Calculated properties

compound & symmetry & system & theory & remark & result \\
\hline
FeAl6 & Cmcm & - & optB88-vdW & - & density of states within about 0.4 eV of the Fermi energy 0.339 states/eV per atom \\
Mg2PtPd & Cmmm & neutral magnesium vacancy (VMg), simulation box of 32 atoms & r²SCAN+SOC & - & density of states within about 0.4 eV of the Fermi energy 0.229 states/eV per atom \\
Fe6Ga4Si5Ge3 & Amm2 & - & DFT (PBEsol) & - & density of states within about 0.4 eV of the Fermi energy 0.390 states/eV per atom; formation energy referenced to the Cmcm phases of Fe3Ga2Si4 and Fe3Ga2Ge4 10.09 meV atom⁻¹ \\
NbRu2Cu & P4/mmm & - & AM05 & - & density of states within about 0.4 eV of the Fermi energy 0.945 states/eV per atom \\
Zr3TaS8 & R-3m & neutral carbon at an interstitial site (C_{i}), simulation box of 24 atoms & r²SCAN+D3(BJ) & - & density of states within about 0.4 eV of the Fermi energy 0.258 states/eV per atom \\
MgLa2Pd3As4 & P-4m2 & - & optB88-vdW & - & density of states within about 0.4 eV of the Fermi energy 0.338 states/eV per atom \\
FeCoSi & Pnma & - & optB86b-vdW & - & density of states within about 0.4 eV of the Fermi energy 1.156 states/eV per atom; spin polarisation near the Fermi level -26.77 %; largest on-site spin moment 1.328 μB \\
Ba2SnPbOs2O12 & C2 & - & DFT-LDA & - & density of states within about 0.4 eV of the Fermi energy 0.540 states/eV per atom; spin polarisation near the Fermi level 3.66 %; largest on-site spin moment 0.211 μB \\
AgGa7 & Fm-3m & germanium at the gallium position (GeGa) (next to 12 Ga), 1 out of 28 & r2SCAN meta-GGA & doubtful & density of states within about 0.4 eV of the Fermi energy 0.377 states/eV per atom \\
TiIrGe & Pnma & neutral C interstitial, 24-atom cell & DFT (PBEsol) & - & density of states within about 0.4 eV of the Fermi energy 0.607 states/eV per atom \\
Y2HfP3 & P-3m1 & - & r²SCAN+SOC & - & density of states within about 0.4 eV of the Fermi energy 0.240 states/eV per atom \\
YSc2Pt9 & P4/mmm & neutral platinum vacancy (VPt) (site 3 of 4), simulation box of 24 atoms & r2SCAN meta-GGA & - & density of states within about 0.4 eV of the Fermi energy 0.629 states/eV per atom \\